| Compound | System | Functional | Remark | Common logarithm of the fraction of sites occupied by the intact molecule at equilibrium at 250 °C, disregarding reactions |
|---|---|---|---|---|
| amorphous HfO2 surface with an OH density of 6.7 nm⁻² | tetrakis(dimethylamido)hafnium adsorbed on a full inhibitor layer of octylphosphonic acid (bound by OctPO3H2 + OH* → PC8H17O3* + H* + H2O; 5.0 per nm²), 1.19 nm² cell, gas at 10 Pa | transition-state theory on rev-vdW-DF2//r2SCAN+rVV10 | not checked against measurements; one patch of a glass that a learned potential made; the reference layer relaxed to a lower form; with estimated vibrations | -11.0 |